DFT results

Task: estimate the r2SCAN result for intermetallic Nb8Ru3IrCo12 [No. 166] (remark: doubtful: the cell and its end members may not have kept one structure).
Answer: enthalpy of mixing ΔH_mix from the R-3m end members Nb2IrCo3 and Nb2RuCo3 0.791 meV atom⁻¹

Q: What does SevenNet-l3i5 (machine-learned potential) give for intermetallic Nb8RuIr3Co12 [No. 166] (remark: doubtful: the cell and its end members may not have kept one structure)?
A: The enthalpy of mixing ΔH_mix from the R-3m end members Nb2IrCo3 and Nb2RuCo3 is -1.011 meV atom⁻¹.